Computed values

scandium gallium aluminum nitride (Sc2GaAlN4) [C2/m, no. 12]
functional: GGA-PBEsol
remark: doubtful
electron effective mass: 0.43 electron masses

cesium silver gold oxide (Cs6AgAuO2) [P-6m2, no. 187]
functional: r2SCAN+D4
electron effective mass: 0.56 electron masses

potassium rhodium selenide (KRhSe2) [R3m, no. 160]
functional: GGA-PBEsol
electron effective mass: 0.31 electron masses

Hg2S3SeTe2 [Cm, no. 8]
functional: DFT-LDA
electron effective mass: 0.26 electron masses

lithium cadmium tin sulfide (Li2CdSnS4) [I-42m, no. 121]
functional: HISS
electron effective mass: 0.27 electron masses

HgMgSb4Si2 [I-4, no. 82]
functional: TASK
remark: doubtful
electron effective mass: 0.14 electron masses

ordered AlP0.8As0.2 [I-4, no. 82]
functional: DFT-LDA
remark: doubtful
electron effective mass: 0.31 electron masses

Ga3Ge3S2Sb3Se [P31m, no. 157]
functional: HSE06+D3(BJ)
electron effective mass: 0.16 electron masses

CaCu2S4Si [I-42m, no. 121]
functional: optB88-vdW
electron effective mass: 0.23 electron masses

magnesium cadmium zinc oxide (Mg4CdZnO6) [P-3m1, no. 164]
functional: HLE16
electron effective mass: 0.58 electron masses

silver rhodium sulfide (AgRhS2) [R-3m, no. 166]
functional: SCAN
electron effective mass: 0.31 electron masses

MoSSe3W [Pmn21, no. 31]
functional: r2SCAN meta-GGA
remark: doubtful
electron effective mass: 0.57 electron masses

BaCu2S4Si [I-42m, no. 121]
functional: r2SCAN meta-GGA
electron effective mass: 0.28 electron masses

LaMnO6Sb [P312, no. 149]
functional: GGA-PBEsol
electron effective mass: 1.12 electron masses

Al5P3AsSb [R3m]
functional: MS1
electron effective mass: 0.34 electron masses

MgSe6TeZn6 [R3m, no. 160]
functional: r2SCAN meta-GGA
electron effective mass: 0.13 electron masses

ClCs3F2 [P-3m1, no. 164]
functional: GGA-PBEsol
electron effective mass: 0.40 electron masses

Cs3KAu2As2 [Pm]
functional: optB88-vdW
remark: doubtful
electron effective mass: 0.35 electron masses

B2MgSe4 [I4/m, no. 87]
functional: GGA-PBEsol
electron effective mass: 0.48 electron masses

BrCl2HK4 [P2/m, no. 10]
functional: r2SCAN meta-GGA
remark: doubtful
electron effective mass: 0.89 electron masses

cesium potassium palladium silicide (CsKPdSi2) [P-6m2, no. 187]
functional: rev-vdW-DF2
electron effective mass: 0.34 electron masses

cesium gold iodide (Cs3AuI2) [I4/mmm, no. 139]
functional: GGA-PBEsol
electron effective mass: 0.54 electron masses

lead tin zinc telluride (Pb2Sn2ZnTe5) [P3m1, no. 156]
functional: HSE06 hybrid DFT
electron effective mass: 0.19 electron masses

TlSrBr3 [R3c]
functional: GGA-PBEsol
electron effective mass: 1.11 electron masses